tetragonal WCo3Ni4 in I4/mmm; r²SCAN+rVV10; DOS near EF (about ±0.4 eV): 0.792 states/eV per atom; spin polarisation of the electronic states near the Fermi level: -42.69 %; largest atomic spin magnetic moment: 2.081 Bohr magnetons
tetragonal cobalt distannide in I4/mcm, Cr_{Co} defect, 1 in 8; LDA (remark: doubtful: the run may have ended in a false, metastable or unconverged electronic or spin state); DOS near EF (about ±0.4 eV): 0.730 states/eV per atom; net spin magnetic moment per cell: 0.000 Bohr magnetons; largest atomic spin magnetic moment: 0.000 Bohr magnetons
tetragonal TiV2Sn in P42/mmc, Va_{Ti} (q = 0) defect, 32-atom cell; GGA-PBEsol; DOS near EF (about ±0.4 eV): 1.328 states/eV per atom
monoclinic ZrSeTe in Cm; r²SCAN+D3(BJ); DOS near EF (about ±0.4 eV): 0.177 states/eV per atom
rhombohedral MgRh2BiO6 in R3, Rh_{Bi} (q = 0) defect, 40-atom cell; HSEsol (remark: doubtful: the average over energy may be far from the value at the Fermi level itself, and can even change the other way); DOS near EF (about ±0.4 eV): 0.186 states/eV per atom
La3Pd in Cmcm, neutral La-on-Pd antisite, 24-atom cell; vdW-DF2; DOS near EF (about ±0.4 eV): 1.378 states/eV per atom
rhombohedral MgTi3N in R-3m; SG4; DOS near EF (about ±0.4 eV): 0.742 states/eV per atom
trigonal Ti9In2GaN3 in P-3m1; GGA-PBEsol; DOS near EF (about ±0.4 eV): 1.085 states/eV per atom; formation energy referenced to the Pm-3m phases of Ti3InN and Ti3GaN: 3.395 meV/atom
monoclinic InSb2Se4 in C2/m; rev-vdW-DF2; DOS near EF (about ±0.4 eV): 0.379 states/eV per atom
triclinic Sr3Pd3Si in P-1, Va_{Pd} (q = 0) defect (next to 2 Pd), 28-atom cell; GGA-PBEsol; DOS near EF (about ±0.4 eV): 0.516 states/eV per atom
orthorhombic Mg3La4 in Cmmm, Va_{Mg} (q = 0) defect (site 1 of 2), 28-atom cell; r²SCAN; DOS near EF (about ±0.4 eV): 1.274 states/eV per atom
Zr3NbTe8 in R-3m; r²SCAN; DOS near EF (about ±0.4 eV): 0.418 states/eV per atom